At the r²SCAN level, a Si vacancy with added 2 H near the interface of HfO2/SiO2 on Si0.75Ge0.25(001) strained to Si (distance into Si0.75Ge0.25 from interface 1: 3.1 Å (upper (001) face of Si0.75Ge0.25, SiO2 overlayer)) (remark: one site in one model; one charge is only metastable; the same calculation in HSE06 missed its lab check) shows a -1/-2 CTL relative to the Si0.75Ge0.25 VBM of 0.76 eV.
According to r²SCAN, interstitial H near the Si0.75Ge0.25/Si(001) interface, with the Si0.75Ge0.25 pseudomorphic (6.8 Å into Si from interface 1, 2 Si bonds at q = +1, 1 Si bonds at q = -1) (remark: one site in one model; a metastable level in HSE06; the same calculation in HSE06 missed its lab check) has a +1/0 CTL relative to the Si0.75Ge0.25 VBM of 0.36 eV and a 0/-1 CTL relative to the Si0.75Ge0.25 VBM of 0.24 eV.
At the HSE06 level, a Ge vacancy near the interface of SiO2 on Si0.75Ge0.25(001) strained to Si (2.1 Å into the Si0.75Ge0.25 from interface 1, at a site bonded to 1 Ge + 3 Si) (remark: one site in one model; a metastable level; a lower state of another sort isn't counted; this method missed its lab check) shows a -1/-2 CTL relative to the Si0.75Ge0.25 VBM of 0.76 eV, a depth of the (-1/-2) level below the Si0.75Ge0.25 conduction band minimum of 0.16 eV, an E(-1/-2) − E_V, with E_V of amorphous SiO2 of 4.50 eV and a (-1/-2) charge transition level below the CBM of amorphous SiO2 of 2.97 eV.